- zinc-blende strontium oxide: DFT-HSE06 calculated VBM–CBM gap 3.87 eV [measured: SrO (Fm-3m): band gap = 5.7 eV]
- Y2SnS (R-3m): DFT (LDA) Debye temperature from elastic constants 253.7 K